Calculated properties

PBEsol predicts that Al<sub>2</sub>MnTe<sub>4</sub> [Fmm2, orthorhombic] ((001) plane strained biaxially by -0.8%) has a cell parameter a of 8.246 angstrom, a length of lattice vector b of 8.271 angstrom, a lattice parameter c of 12.28 angstrom, a ρ<sub>calc</sub> of 4.910 g cm⁻³, an average nearest-neighbor distance of 2.640 angstrom and a minimum distance from Te to its nearest neighbors of 2.635 angstrom. PBEsol+D3 predicts that Hg<sub>2</sub>Cd<sub>3</sub>S<sub>3</sub>Se<sub>2</sub> [R3m, rhombohedral] ((0001) plane strained biaxially by -0.5%) (remark: doubtful: the gap is so narrow that the bands may be crossed or inverted) has a calculated direct band gap of 0.085 eV. Buckingham (force field) predicts that titanium dioxide (TiO<sub>2</sub>) [P6<sub>2</sub>22, hexagonal] has an energy relative to the P3121 phase of 0.00 meV/atom. PBEsol gives InScO<sub>3</sub> [R-3, rhombohedral] a cell parameter a of 5.457 angstrom, a lattice parameter c of 15.20 angstrom, a ρ<sub>calc</sub> of 5.282 g cm⁻³, an average nearest-neighbor distance of 2.069 angstrom, a minimum distance from In to its nearest neighbors of 2.181 angstrom and a longest In–neighbour distance in the first coordination sphere of 2.187 angstrom.